Computed values

Within r2SCAN + spin-orbit coupling, Tl2F3 [C2/m, No. 12] is found to have an E_g (r2SCAN+SOC) of 1.77 eV.